Computed values

We ran r²SCAN on tetragonal BeCdSi2P4 (space group I-4, tetragonal) and found that its harmonic mean of the directional hole effective masses is 0.322 m0.

When CsK3H4O4 (space group P1) is calculated with GGA-PBEsol (remark: doubtful: it relaxed to a cell whose proportions differ from the given one's by over 8%), the harmonic mean of the directional hole effective masses is 2.590 m0, the Voigt–Reuss–Hill shear modulus is 11.58 GPa, the Young's modulus E in the Hill approximation is 30.30 GPa, the Γ-point frequency of the computational cell's topmost phonon branch is 3323 cm-1, the ΔE_mix vs. Cmc21 KHO and Cmc21 CsHO is 18.79 meV per atom and the Hill-averaged Poisson ratio is 0.308.

We ran LDA on SrAl2C2 (space group P-3m1) and found that its harmonic mean of the directional hole effective masses is 0.465 m0.

When rhombohedral CdMn2TiO6 (cadmium manganese titanium oxide) (space group R3, rhombohedral) is calculated with OFR2 (remark: doubtful), the harmonic mean of the directional hole effective masses is 1.501 m0.

When LaHf2NbO8 (space group I-4) is calculated with GGA-PBEsol (remark: doubtful), the harmonic mean of the directional hole effective masses is 2.215 m0.

We ran GGA-PBEsol on half-Heusler HfRhAs and found that its harmonic mean of the directional hole effective masses is 0.233 m0, its Voigt–Reuss–Hill shear modulus is 60.75 GPa, its Young's modulus E in the Hill approximation is 162.5 GPa, its stiffness matrix element C11 is 228.4 GPa and its stiffness matrix element C12 is 136.0 GPa.

When monoclinic Ga2AlAsSe3 (space group Cm, monoclinic) is calculated with MS2, the harmonic mean of the directional hole effective masses is 0.748 m0.

We ran LDA on monoclinic Sr2Sb2O2S3 (space group C2/m, monoclinic) and found that its harmonic mean of the directional hole effective masses is 0.588 m0.